Computed values

| Compound | System | Method | Remark | Enthalpy of mixing from the two-dimensional end members TaS2 and TaTe2 of the same structure type [meV/atom] |
|---|---|---|---|---|
| Ta3Te2S4 | atomically thin sheet | DFT-PBEsol | doubtful: the cell and its end members may not have kept one structure | 9.697 |
| Ta3Te5S | sheet | DFT (LDA) | doubtful: it includes the strain energy of another functional's geometry | 7.694 |